PBE run on Hf3Co4Si4 (space group Immm) finished: shear modulus = 107 GPa, tensile modulus = 270 GPa
r2SCAN run on Mg2Ca3Si2B12 (space group I4/mmm) finished: shear modulus = 73 GPa, tensile modulus = 182 GPa
r2SCAN run on zirconium beryllium boride ZrBeB (space group P-6m2) finished: shear modulus = 161.2 GPa, tensile modulus = 371 GPa
r2SCAN+rVV10 run on Tm2GeTe3O12 (space group P1), non-spin-polarized finished: shear modulus = 31.3 GPa, tensile modulus = 75.2 GPa
r2SCAN run on calcium aluminum selenide CaAl2Se4 (space group Cccm) finished: shear modulus = 21 GPa, tensile modulus = 53 GPa
r2SCAN run on GdN3Se (space group Pm-3m) finished: shear modulus = 124 GPa, tensile modulus = 297 GPa
r2SCAN run on CoNiAl2 intermetallic (space group P4/mmm) finished: shear modulus = 110 GPa, tensile modulus = 274 GPa
r2SCAN+rVV10 run on AuGaO2 (space group I41/a) finished: shear modulus = 25 GPa, tensile modulus = 67 GPa